Calculated properties

scalar-relativistic LDA predicts that an isolated Al⁰–Sc⁰ atom pair (lowest-energy state found, with respect to the isolated atoms) (remark: not checked against measurements) has an interaction energy (0.45 Å apart) of 852.0 eV, an interaction energy (0.5 Å apart) of 627.9 eV, an interaction energy (0.6 Å apart) of 367.8 eV, an interaction energy (0.7 Å apart) of 235.5 eV, an interaction energy (0.8 Å apart) of 160.7 eV and an interaction energy (0.9 Å apart) of 109.6 eV.

detailed balance with unit sticking on RPBE//rev-vdW-DF2 gives the adsorption system AlH$_3$(N(CH$_3$)$_3$) on cobalt (0001) (remark: the same calculation in rev-vdW-DF2 missed its lab check on binding energies) a log10 of the desorption rate constant in s⁻¹ (200 °C) of -0.3, a log10 of the desorption rate constant in s⁻¹ (300 °C) of 2.7 and a log10 of the desorption rate constant in s⁻¹ (400 °C) of 4.8.

transition-state theory on r2SCAN+rVV10 predicts that (cyclopentadienyl)tris(dimethylamido)hafnium adsorbed on a full inhibitor layer of CF3COOH (bound by CF3COOH → C2O2F3* + ½ H2; 6.3 per nm²), less one molecule per cell, on clean ruthenium (0001) surface (surface cell area 1.57 nm²) (remark: not checked against measurements; the adsorbed precursor is ionized, so this holds only at about one per cell; with estimated vibrations) has a Arrhenius activation energy of molecular desorption (250 °C) of 0.82 eV, a log10 of the prefactor of molecular desorption in s⁻¹ (250 °C) of 19.1, a log10 of the rate constant of molecular desorption in s⁻¹ (150 °C) of 9.4, a log10 of the rate constant of molecular desorption in s⁻¹ (250 °C) of 11.3 and a log10 of the rate constant of molecular desorption in s⁻¹ (350 °C) of 12.5.

GGA-PBEsol predicts that MgO:Be (rock salt, 2 Be_Mg in 16 f.u.) (one quasi-random cell, (111) film at +2% biaxial strain, space group P1, pseudocubic axes a ≤ b ≤ c, single domain at 0 K and fixed strain) (remark: the same calculation in r2SCAN+rVV10 missed its lab check; r2SCAN+rVV10 misses the rise in permittivity seen in real (Be,Mg)O films) has a lowest principal static permittivity of 10.4, a middle principal static permittivity of 10.9 and a highest principal static permittivity of 11.7.

r²SCAN gives the Σ29 (423)[11-2] symmetric tilt grain boundary in fcc Cu a shortest Cu-Cu distance of 2.33 Å.

GGA-PBEsol gives Sc-substituted rutile TiO$_2$ with interstitial hydrogen (8-f.u. supercell, 1 Sc_Ti, 1 H_i) (most stable of the configurations tested, unstressed, P1 space group) (remark: not checked against measurements) a calculated band gap of 2.1 eV.

ωB97M-V//ωB97X-D3(BJ) predicts that the gas-phase dissociative ionization e⁻ + RhCp(CO)(PF3) → RhCp(PF3) + CO⁺ + 2 e⁻ (remark: not checked against measurements; a ground state's spin is unsure) has a thermochemical threshold energy at 0 K of 16.43 eV.

HSE gives missing O atom with N added, near the boundary of amorphous Al$_2$O$_3$ on amorphous InGaZn$_4$O$_7$ (z = 0.2 Å into amorphous InGaZn$_4$O$_7$, with z = 0 at interface 2) (remark: one site in one model; the glass itself may hold the carrier; includes a wider rearrangement of the stack; this method missed its lab check) a transition level above valence band of amorphous InGaZn4O7 (+3/-1) of 1.87 eV.

PW6B95-D3(BJ)//ωB97X-D3(BJ) predicts that the gas-phase reaction WF6 + SiH3NHSiH3 → W(N(SiH3)2)F5 + HF (second reactant: a molecular model of an imide bridge; surface modeled: silicon nitride) (remark: not checked against measurements) has an activation enthalpy at 298 K (from separated reactants, singlet path) of 99.7 kJ/mol.

r²SCAN predicts that tetragonal moly disilicide [#139] (C11b structure, (110)[1-11] shear superimposed on a constant hydrostatic tensile stress of 2 GPa, other stress components relaxed, stress and strain relative to the hydrostatic state) has a lowest phonon frequency (over a small supercell's wavevectors without the translations, negative if imaginary, at 21% shear strain) of 1.09 THz.

r2SCAN+rVV10 predicts that the band of the bend of NH bonded to Hf and Si (one mode per cell) at the reacting site after the step N-H* + Hf(NEtMe)4 → N-Hf(NEtMe)3* + HNEtMe on α-cristobalite SiO$_2$(101) with a surface NH$_2$ density of 4.9 nm⁻² (1.6 nm² surface cell) (remark: one of several forms of this termination; the product may have lower forms) has a share of the named motion in the band of 63 %.

ωB97M-V/C-PCM//B3LYP-D4 gives the acid hydrolysis of the Si-O bond in Si(OCH$_3$)$_2$(CH$_2$CH$_2$CH$_3$)-OCH$_3$ by aqueous H$_3$O⁺ (1 M etchant, 3 more waters treated explicitly, associative channel) (remark: this method missed its lab check; the change with temperature is unreliable; probably too high, as the hydronium must stay beside the bond) a log10 of the Eyring rate per bond in s⁻¹ (80 °C, 1 mol/L of etchant) of -1.0 and a log10 of the Eyring rate per bond in s⁻¹ (160 °C, 1 mol/L of etchant) of -0.2.

r²SCAN gives the Σ39 (752)[-111] symmetric tilt grain boundary in CsCl-type RuAl a shortest Al-Al distance of 2.52 Å, a shortest Al-Ru distance of 2.38 Å and a shortest Ru-Ru distance of 2.33 Å.

r2SCAN-D4//ωB97X-D3(BJ) gives gaseous WO2(OEt)2 (name: diethoxodioxotungsten) (remark: not checked against measurements) a vertical ionization energy of 9.83 eV, an adiabatic ionization energy of 9.62 eV, an adiabatic electron affinity of 0.73 eV and an anion vertical detachment energy of 1.94 eV.

harmonic transition-state theory on RPBE//rev-vdW-DF2 predicts that SiOC(CH$_3$)(CHC(CH$_3$)(O))(a) fragmentation to acac(a) + Si(a) on (321)-oriented molybdenum (acac: acetylacetonate) has a log10 of the forward rate constant in s⁻¹ (200 °C) of 12.8, a log10 of the forward rate constant in s⁻¹ (300 °C) of 12.7, a log10 of the forward rate constant in s⁻¹ (400 °C) of 12.7 and a log10 of the backward rate constant in s⁻¹ (300 °C, per site at unit coverages) of 7.6.

LAK on r2SCAN geometries predicts that a Zn atom (bonded to 4 O; 3.52 Å from the defect) at interstitial H (charge -1; as H on metal; nearest metals Zn at 1.6 Å, In at 1.9 Å, Zn at 2.9 Å, In at 3.1 Å and Ga at 3.2 Å) in a-InGaZnO$_4$ obtained at a quenching rate of 270 K ps⁻¹ (remark: such values missed their lab check; a learned potential made the glass; usually not the lowest form at this charge) has a quadrupole coupling C_Q of ⁶⁷Zn of 12.4 MHz.

r2SCAN+rVV10 predicts that the ligand transfer O* + COCl2 → O-COCl* + Cl*, which hands Cl to a top Mo atom (originally bonded to 6 O) on clean α-MoO$_3$(010) (1.29 nm² supercell) (remark: not checked against measurements; the slab may be too thin) has an adsorption energy before reaction (negative if bound) of -0.36 eV and a reaction energy (from the separated reactants to the product) of 0.29 eV.

HISS gives oxygen vacancy (V_O) close to the interface between amorphous HfO$_2$ and amorphous In$_3$GaZn$_2$O$_8$ (interface 1, depth 1.7 Å into a-In$_3$GaZn$_2$O$_8$, CN(Ga) = 1, CN(In) = 2, CN(Zn) = 1) (remark: one site in one model; the glass itself may hold the carrier; a nearby site is lower; a lower state of another sort isn't counted; a lower structure may be missing; the same calculation in HSE06 missed its lab check) a transition level above valence band of amorphous In3GaZn2O8 (+2/0) of 2.38 eV.

r2SCAN+rVV10 gives antipolar orthorhombic (Pbca) Hf0.5Zr0.5O2 with W on 6.25% of the cation sites and compensating vacancies on 3.12% of the cation sites (stress-free, one quasi-random Zr15Hf14W2O64 cell) (remark: not checked against measurements) a shortest edge of the pseudocubic cell of 5.005 Å, a middle edge of the pseudocubic cell of 5.050 Å and a longest edge of the pseudocubic cell of 5.230 Å.

ωB97M-V/C-PCM//B3LYP-D4 gives the aqueous cleavage of the Ta-O bond of TaO(OH)2-OTaO(OH)2 (a cluster model of Ta2O5) by acetic acid (3 further explicit waters, etchant at 1 mol/L, a path on which the metal first binds the new group) (remark: this method missed its lab check; the change with temperature is unreliable; the metal has fewer neighbors than in many solids, so may react far more easily than its film; the metal may hold too few waters; ωB97M-V's barriers on metals are below measured ones; forms with a further bridge, which can be much lower, were left out) a log10 of the Eyring rate per bond in s⁻¹ (80 °C, 1 mol/L of etchant) of -0.6.

B2GP-PLYP-D3(BJ)//ωB97X-D3(BJ) predicts that the gas-phase DEA channel SiH$_2$(CH=CH2) + e⁻ → SiH$_2$⁻ + C$_2$H$_3$ (remark: not checked against measurements) has a thermochemical threshold energy at 0 K of 2.22 eV.

r2SCAN+rVV10 gives titanium-doped ZrO$_2$, monoclinic P21/c polymorph, 6.25% cation-site doping (epitaxially strained to the (001) plane of the polar phase at -1% biaxial strain, in its own lowest-energy orientation, single Zr$_{30}$Ti$_2$O$_{64}$ SQS) a monoclinic angle of 98.2 degrees, a volume per cation site of 34.07 Å³ and a mean in-plane stress (positive if tensile) of -4.4 GPa.

r2SCAN + T-matrix and Boltzmann transport predicts that Zn-site Al in wurtzite zinc monoxide (charge state +1, free-carrier scattering neglected, defect concentration 1 × 10²⁰ cm⁻³, directionally averaged) (remark: this method missed its lab check on dopants that give free carriers) has a lattice thermal conductivity at 300 K (with only the defect's mass change) of 44.4 W/(m K).

LAK on r2SCAN geometries predicts that a Ga atom (bonded to 4 O at 1.81 to 1.88 Å) in amorphous In-Ga-Zn oxide (In:Ga:Zn = 2:2:1) (defect-free, quenched sample 3) (remark: such values missed their lab check; a learned potential made the glass) has a quadrupole coupling C_Q of ⁷¹Ga of -21.6 MHz.

r2SCAN+rVV10 predicts that a 4-atom W cluster on monolayer h-BN (lowest heaped or upright form) has a shortest W-W distance within the cluster of 2.22 Å, a shortest distance to a surface N atom of 2.32 Å, a net Bader charge on the cluster of 0.53 e, a net Hirshfeld spin moment on the cluster of 0.0 μB and an adhesion energy against the free cluster frozen in this shape (positive if bound) of 1.68 eV.

HSE predicts that missing O atom with H added, near the boundary of amorphous HfO$_2$ on amorphous SiO$_2$ (z = 1.2 Å into amorphous HfO$_2$, with z = 0 at interface 1) (remark: one site in one model; a nearby site is lower; a lower state of another sort isn't counted; a lower structure may be missing; the passivant doesn't stay bonded at the defect; includes a wider rearrangement of the stack; not checked against measurements) has a passivation reaction energy (negative if exothermic) exchanging atoms with H2 molecules (Fermi level at mid-gap of amorphous HfO2) of -0.76 eV.

ωB97M-V without VV10//ωB97X-D3(BJ) predicts that gaseous GeCl2(PH3) (name: dichloro(phosphine)germanium) has a dipole moment of 4.58 D.

LAK predicts that orthorhombic BaPtIn$_2$ [#63] (r2SCAN-relaxed structure, a < c < b) has a mean Fermi velocity of 6.43 ×10⁵ m/s.

r2SCAN ΔSCF on r2SCAN+rVV10 geometries gives a C atom (bonded to O, and to Al of the surface) of intact adsorbed CO on AlN(10-10) (clean surface) (surface concentration Γ = 1.08 nm⁻²) (remark: not checked against measurements) an initial-state part of the C 1s shift (relative to C bonded to O in gaseous CO) of 1.05 eV.

r2SCAN-D4//ωB97X-D3(BJ) predicts that the gas-phase dissociation AsH2(OSiMe3) → AsH(OSiMe3) + H (remark: not checked against measurements) has a bond dissociation energy at 0 K of 2.83 eV.

optB88-vdW//rev-vdW-DF2 gives C2H2 adsorbed on Rh(111) precovered with 15.9 Si per nm² (1.01 nm² cell) (remark: the same calculation in rev-vdW-DF2 missed its lab check on clean surfaces) an adsorption energy (negative if bound) of -1.97 eV and a change in adsorption energy from the clean surface (positive if weaker) of 0.75 eV.

PBE0-D3(BJ)//ωB97X-D3(BJ) gives the gas-phase reaction e + BF$_2$(OH) → BF(OH) + F⁺ + 2e (remark: not checked against measurements) a thermochemical threshold energy at 0 K of 24.49 eV.